Simulation summary

ordered Hf0.5Ti0.5O2 (No. 109), +3.6% uniaxial strain along [001] by r²SCAN → theoretical E_gap 2.70 eV [measured: Hf0.5Ti0.5O2 (orthorhombic, Pbcn): optical gap = 3.42 eV (film, as deposited, indirect allowed transition, XPS Hf:Ti 0.48:0.52, optical absorption)]